Simulation summary

Crystal	Symmetry	Case	Method	Remark	Result
GdMg3	Fm-3m, No. 225	V_Gd^0, Mg-rich environment, 32 atoms per supercell	PBEsol	not the ground state	formation energy 0.32 eV
ZnAg4La	F-43m, No. 216	Zr_La, 1-in-4 replacement	HSE06	-	near-Fermi-level density of states (DOS, window half-width ≈ 0.4 eV) 0.395 states/eV per atom
Pb3O4	Pbam, No. 55	Hf_Pb (site 1 of 2), 1-in-12 replacement	r²SCAN+rVV10	-	substitution energy -7.61 eV
GaCu2Zr	Fm-3m, No. 225	(110)-oriented surface, film thickness 6.5 Å	rev-vdW-DF2	doubtful: it includes the strain energy of another functional's geometry	E_surf 1.75 J m-2
CoPt2Cu	R3m	(11-20) surface, 5.3 Å film	HSE06	-	WF 4.97 eV
V2ZrTa3Hf3	R3, No. 146	-	r²SCAN	-	R at 589 nm 55.74 %; n(589 nm) 2.586; imaginary part of the refractive index at 589 nm 3.242; n(193 nm) 1.356; imaginary part of the refractive index at 193 nm 2.541
TbPd2Ge2	I4/mmm	(100) surface, 4.2 Å film	r²SCAN	-	net spin moment 1.22 μB per atom
Ga2La3Ge4	C2/m, No. 12	(010)-oriented surface, film thickness 8.5 Å	HSE06	-	near-Fermi-level density of states (DOS, window half-width ≈ 0.2 eV) 0.311 states/eV per atom
PdW3	Pm-3n, No. 223	-	PET-OMat-S (machine-learned potential)	-	G_VRH 50.02 GPa; aggregate Young's modulus Y (VRH) 141.0 GPa; C11 498.7 GPa; C12 139.8 GPa; C44 12.89 GPa; ω_max(Γ) of the simulation cell 232.2 1/cm
VTi2Ta3C6	P-1, No. 2	-	r²SCAN	-	unit-cell parameter a 3.100 Å; unit cell dimension b 5.341 Å; unit cell dimension c 8.173 Å
TiSiGe	Fdd2	neutral Ge vacancy, 36-atom cell, from the pure elements	PBEsol	-	formation energy 2.50 eV
W3TaS5Se3	P1, No. 1	Br_Se (site 3 of 3), 1-in-6 replacement	rVV10	-	near-Fermi-level density of states (DOS, window half-width ≈ 0.4 eV) 0.274 states/eV per atom
CdNa4As2	R-3m, No. 166	(11-20)-oriented surface, film thickness 12.8 Å	r²SCAN+D3(BJ)	doubtful: it includes the strain energy of another functional's geometry	E_surf 0.49 J m-2
ordered Ga2.5Al0.5N2As	Cm, No. 8	-	r²SCAN	-	calculated energy gap between occupied and unoccupied states 0.000 eV
Ga3Y2LaIn3	Amm2, No. 38	-	BEEF-vdW	-	calculated band-gap energy 0.00 eV
MgCd11Zn12S18Se6	Cm	-	HSE06	-	unit-cell parameter a 6.963 Å; unit cell dimension b 12.06 Å; unit cell dimension c 26.75 Å
MnRb2Cl5Br	I4mm, No. 107	-	vdW-DF2	-	largest on-site spin moment 2.953 μB
Zn2Au5	C2/c, No. 15	-	v2-sregTM	-	near-Fermi-level density of states (DOS, window half-width ≈ 0.4 eV) 0.259 states/eV per atom
RuSc6P2	P31m, No. 157	Ru_P^0, simulation box of 27 atoms	PBEsol+DMFT	-	largest local d moment surviving at long times in the paramagnet 0.062 μB; highest instantaneous on-site magnetic moment of the d electrons 1.471 μB
Hf2TaNb3C6	P-3m1	neutral Ta-on-Hf antisite, 36-atom cell	r²SCAN	-	average outward displacement of the defect's nearest neighbors -0.036 Å; maximum atomic displacement in the host lattice 0.040 Å
PdTi5	Cmmm, No. 65	-	TM	-	enthalpy of formation -0.16 eV/atom
Pt2Si	P31m, No. 157	Zn_Pt (4-fold site), 1-in-18 replacement	PBEsol	-	unit-cell parameter a 6.542 Å; unit cell dimension c 3.512 Å; average nearest-neighbor distance at the 4-coordinate dopant site 2.546 Å; lattice volume change on a per-atom basis -0.017 %
beta-Y2Si2O7	C2/m	Sc substituting for Y, 25% Sc	r²SCAN	-	calculated largest energy gap near the Fermi level 5.328 eV; calculated energy gap between occupied and unoccupied states 5.328 eV
CrPO4F	C2/c, No. 15	N_O (site 1 of 2), 1-in-16 replacement	PBEsol	-	near-Fermi-level density of states (DOS, window half-width ≈ 0.4 eV) 0.333 states/eV per atom; spin polarization around the Fermi energy 99.99 %; cell spin magnetic moment 7 μB; largest on-site spin moment 1.832 μB